DFT results

CuNiF2 [#166]
functional: r²SCAN+U+rVV10
B0: 33 GPa